Computed values

When GaN in the flat-layer P6_3/mmc-type hexagonal structure (planarity imposed), 16.7% of cation sites occupied by Sc (on a wurtzite-phase (0001) template at +2% epitaxial strain, single quasirandom Ga40Sc8N48 supercell) is calculated with GGA-PBEsol (remark: not checked against measurements), the relative energy with respect to the wurtzite film is 325.6 meV per formula unit. We ran LAK on r²SCAN geometries on an O atom (bonded to 1 In and 2 Zn at 1.89 to 2.07 Å) in amorphous In-Zn oxide (In:Zn = 1:1) (defect-free, quenched sample 2) (remark: such values missed their lab check; a learned potential made the glass) and found that its C_Q(¹⁷O) is 4.32 MHz. We ran transition-state theory with Eckart tunneling on PBE0-D3(BJ)//ωB97X-D3(BJ) on the vapor-phase conversion of MoO2F2 and SiH2Cl2 into MoH(O)2F and SiHCl2F by exchange of ligands (remark: not checked against measurements) and found that its log10 of the high-pressure-limit rate constant (cm³ molecule⁻¹ s⁻¹) at 100 °C is -24.4, its log10 of the high-pressure-limit rate constant (cm³ molecule⁻¹ s⁻¹) at 200 °C is -22.4, its log10 of the high-pressure-limit rate constant (cm³ molecule⁻¹ s⁻¹) at 300 °C is -21.1 and its log10 of the high-pressure-limit rate constant (cm³ molecule⁻¹ s⁻¹) at 400 °C is -20.2. We ran r²SCAN on HSE06 geometries on Mg on Si's site next to N on O's site in alpha-quartz SiO2 (P3221) (charge +2, spin 1/2, about C1 symmetry, nucleus: O with 1 N at 1.31 Å and 1 Si at 1.69 Å, 1.31 Å from the atom with the most spin) (remark: in a test radical the isotropic part was over 25% off the all-electron value) and found that its isotropic hyperfine interaction with the oxygen-17 nucleus is -59.9 MHz and its anisotropic ¹⁷O hyperfine coupling constant b (A∥ = a + 2b) is -23.7 MHz. When the gas-phase reaction PI3 → PI2 + I is calculated with CCSD(T)//PBE0-D3(BJ), the bond dissociation energy at 298 K (as an enthalpy) is 177.0 kJ/mol. When an adlayer of atomic H on Al-terminated θ-CuAl2(001) (1.46 nm² cell) is calculated with RPBE//rev-vdW-DF2 (remark: not checked against measurements), the mean reaction energy per adsorbate for forming the adlayer from H2(g), at 21.9 nm⁻² is 0.09 eV. We ran TASK on r²SCAN geometries on InGaZnO4 (space group R3m) doped with 3.1×10²¹ cm⁻³ Sc on 25% of the In sites (non-SOC calculation, crystal with distinct Ga and Zn layers, ordered array of charge-neutral dopants, undoped lattice constants from r2SCAN) (remark: not checked against measurements) and found that its no. of free carriers per dopant (host conduction or valence band) is 0.00. When the reactant complex of the gas-phase oxidative addition Rh(C2H4)(acac) + SiH2Cl2 → Rh(SiH2Cl)(C2H4)(acac)Cl (singlet; acac: acetylacetonate) is calculated with PBE0-D3(BJ)//ωB97X-D3(BJ) (remark: not checked against measurements), the H_rel (298 K, separated reactants as zero) is -183.7 kJ/mol. We ran PBEsol (partly with r²SCAN force constants) + T-matrix and Boltzmann transport on Sn on Ge's site in rutile GeO2 (P42/mnm) (neutral, averaged over directions) (remark: the same calculation in r2SCAN missed its lab check) and found that its n_defect for a 10% reduction in κL at 300 K is 6.9e+19 per cm³. We ran rev-vdW-DF2 on the band of the O-H stretch of hydrogen-bonded OH2 bonded to Ga (the 4th highest in wavenumber of 5 such; 2 modes per cell) on GaN(0001) with three OH and one H2O per four surface Ga atoms (one adsorbate on each) (cell covering 1.0 square nanometres) (remark: not checked against measurements; the slab has an unscreened polarization field) and found that its integrated IR absorption intensity per cell, polarised along the surface normal is 2.2 km/mol. We ran harmonic transition-state theory on RPBE//rev-vdW-DF2 on splitting of Co(CH2CCH2)(CO)3* into co-products Co(CO)3* and CH2CCH2* on the (0001) face of cobalt and found that its log10(k1/s⁻¹), forward step, T = 200 °C is 9.3, its log10(k1/s⁻¹), forward step, T = 300 °C is 10.0 and its log10(k1/s⁻¹), forward step, T = 400 °C is 10.5. We ran PBEsol ΔSCF on r²SCAN geometries on an O atom (bonded to 3 Al at 1.74 to 1.82 Å; 3.9 Å into the amorphous Al2O3 from the electrode's outer plane) in a stack of amorphous Al2O3 sandwiched between TiN(001) electrodes (remark: atoms' shifts narrowly missed their lab check; one small model of the interface; the stack has a lower, rebuilt form; the shift's zero is unsure by a few tenths of an eV) and found that its O 1s BE shift (reference: mean peak position in amorphous Al2O3, 3–5.5 Å from the metal) is 0.00 eV, its initial-state shift of the oxygen 1s binding energy from its average in the amorphous Al2O3 at distances of 3 to 5.5 Å from the metal is -0.12 eV and its final-state contribution to the O 1s core-level shift relative to the mean line in amorphous Al2O3 3 to 5.5 Å from the metal is 0.12 eV.